DFT results

Calculations on an N vacancy with added F (charge 0; 0.2 Å into the GaN from the interface at the Ga face (0001) of GaN; nearest its centre are F at 0.0 Å, Ga at 1.9 Å and Ga at 1.9 Å) in a stack of SiO2/GaN (polar faces) with PBEsol on HSE06 geometries (remark: atoms' shifts narrowly missed their lab check; one small model of the interface) yield a defect-induced initial-state O 1s binding-energy shift for one atom 3.7 Å from the defect center (lower-valued of 2 site types at that distance) of -1.14 eV, a defect-induced ΔEB(O 1s) (initial state, one atom 3.7 Å from the defect center, higher of 2 distinct values there) of 0.08 eV and a defect-induced N 1s core-level binding-energy shift without final-state effects, for an individual atom 3.9 Å from the defect centre of 0.29 eV. With PBEsol on HSE06 geometries, we obtain for interstitial H (charge -1; 0.4 Å into the amorphous SiO2 from the interface; nearest its centre are H at 0.0 Å, Si at 1.4 Å and O at 2.4 Å) in a stack of amorphous HfO2/amorphous SiO2 heterostructure (remark: atoms' shifts narrowly missed their lab check; one small model of the interface; includes a wider rearrangement of the stack) a defect-induced ΔEB(O 1s) (initial state, one atom 2.7 Å from the defect center, higher of 2 distinct values there) of -0.10 eV, a defect-induced O 1s core-level binding-energy shift without final-state effects, for an individual atom 2.8 Å from the defect centre of -0.14 eV, a defect-induced O 1s core-level binding-energy shift without final-state effects, for an individual atom 2.9 Å from the defect centre of -0.17 eV, a defect-induced Hf 4f core-level binding-energy shift without final-state effects, for an individual atom 3.0 Å from the defect centre of -0.44 eV, a defect-induced O 1s core-level binding-energy shift without final-state effects, for an individual atom 3.1 Å from the defect centre of -0.09 eV and a defect-induced Si 2p core-level binding-energy shift without final-state effects, for an individual atom 3.1 Å from the defect centre of -0.15 eV. Calculations on an O vacancy (charge 0; 3.9 Å into the amorphous InGaZnO4 from the interface; nearest its centre are Ga at 1.4 Å, Zn at 1.8 Å and Ga at 2.1 Å) in a stack of amorphous Al2O3/amorphous InGaZnO4 heterostructure with PBEsol on HSE06 geometries (remark: atoms' shifts narrowly missed their lab check; one small model of the interface; includes a wider rearrangement of the stack) yield a defect-induced O 1s core-level binding-energy shift without final-state effects, for an individual atom 3.1 Å from the defect centre of -0.43 eV, a defect-induced In 3d core-level binding-energy shift without final-state effects, for an individual atom 3.2 Å from the defect centre of -0.29 eV, a defect-induced O 1s core-level binding-energy shift without final-state effects, for an individual atom 3.6 Å from the defect centre of -0.23 eV, a defect-induced O 1s core-level binding-energy shift without final-state effects, for an individual atom 3.7 Å from the defect centre of -0.04 eV and a defect-induced In 3d core-level binding-energy shift without final-state effects, for an individual atom 3.8 Å from the defect centre of -0.19 eV. Calculations on interstitial H (charge +1; 5.2 Å into the amorphous HfO2 from the SiO2/HfO2 interface nearest the channel's lower face; nearest its centre are H at 0.0 Å, O at 1.0 Å and O at 2.0 Å) in a stack of (110) silicon with HfO2 over an interlayer of SiO2 with PBEsol on HSE06 geometries (remark: atoms' shifts narrowly missed their lab check; one small model of the interface; includes a wider rearrangement of the stack) yield a defect-induced O 1s core-level binding-energy shift without final-state effects, for an individual atom 1.0 Å from the defect centre of 0.51 eV, a defect-induced O 1s core-level binding-energy shift without final-state effects, for an individual atom 2.0 Å from the defect centre of 0.05 eV, a defect-induced Hf 4f core-level binding-energy shift without final-state effects, for an individual atom 2.5 Å from the defect centre of 0.00 eV, a defect-induced Hf 4f core-level binding-energy shift without final-state effects, for an individual atom 2.7 Å from the defect centre of 0.07 eV, a defect-induced O 1s core-level binding-energy shift without final-state effects, for an individual atom 2.8 Å from the defect centre of 0.15 eV and a defect-induced O 1s core-level binding-energy shift without final-state effects, for an individual atom 2.9 Å from the defect centre of 0.11 eV. With PBEsol on HSE06 geometries, we obtain for interstitial H (charge +1; 4.8 Å into the amorphous SiO2 from the interface; nearest its centre are H at 0.0 Å, O at 1.0 Å and O at 1.4 Å) in a stack of SiO2 on (001)-oriented Si0.75Ge0.25 strained to match the silicon lattice (remark: atoms' shifts narrowly missed their lab check; one small model of the interface; the alloy is an ordered stand-in) a defect-induced O 1s core-level binding-energy shift without final-state effects, for an individual atom 1.0 Å from the defect centre of 2.95 eV, a defect-induced O 1s core-level binding-energy shift without final-state effects, for an individual atom 1.4 Å from the defect centre of 1.86 eV, a defect-induced Si 2p core-level binding-energy shift without final-state effects, for an individual atom 2.3 Å from the defect centre of 1.45 eV, a defect-induced O 1s core-level binding-energy shift without final-state effects, for an individual atom 2.4 Å from the defect centre of 1.29 eV, a defect-induced initial-state Si 2p binding-energy shift for one atom 2.4 Å from the defect center (lower-valued of 2 site types at that distance) of 1.24 eV and a defect-induced ΔEB(Si 2p) (initial state, one atom 2.4 Å from the defect center, higher of 2 distinct values there) of 1.37 eV. Calculations on W on In's site with added H (charge +4; 7.1 Å into the amorphous In3GaZn2O8 from the interface; nearest its centre are O at 0.9 Å, W at 1.5 Å and H at 1.5 Å) in a stack of amorphous Al2O3/amorphous In3GaZn2O8 heterostructure with PBEsol on HSE06 geometries (remark: atoms' shifts narrowly missed their lab check; one small model of the interface; includes a wider rearrangement of the stack) yield a defect-induced O 1s core-level binding-energy shift without final-state effects, for an individual atom 0.9 Å from the defect centre of 1.69 eV, a defect-induced O 1s core-level binding-energy shift without final-state effects, for an individual atom 2.1 Å from the defect centre of 1.19 eV, a defect-induced O 1s core-level binding-energy shift without final-state effects, for an individual atom 2.2 Å from the defect centre of 1.92 eV, a defect-induced O 1s core-level binding-energy shift without final-state effects, for an individual atom 2.4 Å from the defect centre of 2.09 eV, a defect-induced O 1s core-level binding-energy shift without final-state effects, for an individual atom 2.6 Å from the defect centre of 1.29 eV and a defect-induced initial-state In 3d binding-energy shift for one atom 2.8 Å from the defect center (lower-valued of 2 site types at that distance) of 1.05 eV. Calculations on an O vacancy with added H (charge +1; 1.9 Å into the amorphous HfO2 from the interface; nearest its centre are H at 0.0 Å, Hf at 2.2 Å and Hf at 2.2 Å) in a stack of a-HfO2 on monolayer WSe2 with PBEsol on HSE06+D3(BJ) geometries (remark: atoms' shifts narrowly missed their lab check; one small model of the interface) yield a defect-induced O 1s core-level binding-energy shift without final-state effects, for an individual atom 2.9 Å from the defect centre of 0.24 eV, a defect-induced O 1s core-level binding-energy shift without final-state effects, for an individual atom 3.3 Å from the defect centre of 0.16 eV, a defect-induced Hf 4f core-level binding-energy shift without final-state effects, for an individual atom 3.4 Å from the defect centre of 0.11 eV, a defect-induced O 1s core-level binding-energy shift without final-state effects, for an individual atom 3.5 Å from the defect centre of 0.30 eV, a defect-induced Se 3d core-level binding-energy shift without final-state effects, for an individual atom 3.6 Å from the defect centre of 0.12 eV and a defect-induced initial-state O 1s binding-energy shift for one atom 3.9 Å from the defect center (lower-valued of 2 site types at that distance) of 0.22 eV.